Computed values

gaseous GaMe(hfac), name: (hexafluoroacetylacetonato)(methyl)gallium; G0W0@ωB97X-D3(BJ)//ωB97X-D3(BJ) (remark: not checked against measurements); BE of occupied level 25 (levels counted from the highest, degeneracies grouped) 23.4 eV; BE of occupied level 26 (levels counted from the highest, degeneracies grouped) 23.6 eV; BE of occupied level 27 (levels counted from the highest, degeneracies grouped) 24.2 eV; BE of occupied level 28 (levels counted from the highest, degeneracies grouped) 24.4 eV; BE of occupied level 29 (levels counted from the highest, degeneracies grouped) 25.4 eV; BE of occupied level 30 (levels counted from the highest, degeneracies grouped) 25.7 eV
gaseous Ga(C5Me5)Me, name: methyl(pentamethylcyclopentadienyl)gallium; G0W0@ωB97X-D3(BJ)//ωB97X-D3(BJ) (remark: not checked against measurements); BE of occupied level 25 (levels counted from the highest, degeneracies grouped) 24.5 eV; BE of occupied level 26 (levels counted from the highest, degeneracies grouped) 24.6 eV; BE of occupied level 27 (levels counted from the highest, degeneracies grouped) 24.6 eV; BE of occupied level 28 (levels counted from the highest, degeneracies grouped) 24.8 eV; BE of occupied level 29 (levels counted from the highest, degeneracies grouped) 26.8 eV